Computed values

r2SCAN+rVV10 predicts that NaAgIn2S4 (I-4) has an energy above hull (E_hull) of 45 meV per atom, a cohesive energy of the solid of 3.53 eV per atom and a density of 4.02 g/cm^3. r2SCAN+U gives Sr3Mn2GaO9 (P-3m1) a manganese 3d occupation number per atom of 4.8, an occupied Mn 3d band center relative to the Fermi level of -3.87 eV, a gallium 4s occupation number per atom of 0.4, an occupied Ga 4s band center relative to the Fermi level of -6.66 eV, a gallium 4p occupation number per atom of 0.7 and an occupied Ga 4p band center relative to the Fermi level of -4.22 eV. HSE06 predicts that K2Fe(SeO4)2·2H2O (P-1) has a size of the largest magnetic moment inside any iron atomic sphere of 3.50 μB. r2SCAN shifted to the HSE06 gap gives BaSnO3 (R-3m) a real part of the refractive index at 589 nm with the electric field perpendicular to c of 1.94 and a refractive index along the c axis at 589 nm of 1.96. Measurements on BaSnO3 (Pm-3m) find a refractive index of 2.07. r2SCAN+rVV10 predicts that CaSn2Sb2 (R-3m) has a plasma energy ħω_p of 1.10 eV, a square root of the mean-square Fermi velocity of 4.69 ×10⁵ m/s, a ρ_0 × λ of 204 ×10⁻¹⁶ Ω m², an ω_p,min of 0.82 eV, a largest intraband plasma frequency of 1.21 eV and a resistivity–mean free path product along the best axis of 179 ×10⁻¹⁶ Ω m². r2SCAN+rVV10 predicts that NaHgCl3 (Pnma) has a slope of E_g versus pressure of -140 meV/GPa, a theoretical dE_g/d ln V of 2.45 eV, a theoretical direct band gap deformation potential ∂E_g,dir/∂ln V of 1.51 eV and a B of 17.5 GPa. r2SCAN+rVV10 predicts that AgSbCl6 (P4_2/m) has a mean Bader basin volume V_Bader of Ag of 19.5 Å³, a mean Bader basin volume V_Bader of Sb of 12.3 Å³ and a mean Bader basin volume V_Bader of Cl of 28.3 Å³. r2SCAN predicts that CaPt2In7 (I4/mmm) has a zz component of the Ca electric-field-gradient tensor in its principal axis system of 0.67 ×10²¹ V/m², an asymmetry parameter η of the Ca EFG tensor of 0.00, a Ca quadrupolar coupling constant C_Q (absolute value) of 0.661 MHz and a highest Ca NQR frequency of 0.142 MHz.